Calculated properties

Calculations on a (103)-oriented surface of tetragonal Ta2Bi2SrO9 with DFT-r2SCAN yield a surface energy per unit area of 1.11 J/m2.

With DFT-r2SCAN, we obtain for a (11-20)-oriented surface of Al2CoFe4 [R-3m] a surface energy per unit area of 2.22 J/m2.

Calculations on a (201)-oriented surface of SnPdSe [P2_13] with DFT-r2SCAN yield a surface energy per unit area of 0.84 J/m2.

With DFT-r2SCAN, we obtain for a (10-1)-oriented surface of ordered Sc0.25In0.75N [Cm] a surface energy per unit area of 1.50 J/m2.

Calculations on a (010)-oriented surface of InNbHf2 [Cmcm] with r²SCAN+rVV10 yield a surface energy per unit area of 2.01 J/m2.

With DFT-r2SCAN, we obtain for a (111)-oriented surface of NbTaO2N2 [P2_1] a surface energy per unit area of 1.50 J/m2.

Calculations on a (102)-oriented surface of SnIn2Te [I-42d] with DFT-r2SCAN yield a surface energy per unit area of 0.42 J/m2.

With DFT-r2SCAN, we obtain for the (041) surface of LuMg2Ir [Cmcm] a surface energy per unit area of 1.14 J/m2.

Calculations on the (001) surface of AgCuAl2S4 [I-42m] with r²SCAN+rVV10 yield a surface energy per unit area of 0.78 J/m2.

Calculations on a (001)-oriented surface of Rb3SbSe4 [Pnma] with r²SCAN+rVV10 yield a surface energy per unit area of 0.27 J/m2.

With DFT-PBEsol, we obtain for a (11-20)-oriented surface of GaZnHf [P-6m2] a surface energy per unit area of 1.68 J/m2.

With r²SCAN+rVV10, we obtain for the (210) surface of Cu2In2Te3S [C2] a surface energy per unit area of 0.52 J/m2.

With DFT-r2SCAN, we obtain for the (210) surface of CaNi2Al [Fm-3m] (no spin) a surface energy per unit area of 0.59 J/m2.

With DFT-r2SCAN, we obtain for a (011)-oriented surface of SrP8 [P-1] a surface energy per unit area of 0.57 J/m2.

Calculations on the (001) surface of Cu2CdSnTe4 [I-42m] with r²SCAN+rVV10 yield a surface energy per unit area of 0.41 J/m2.

With DFT-r2SCAN, we obtain for the (311) surface of fcc La [Fm-3m] a surface energy per unit area of 0.80 J/m2.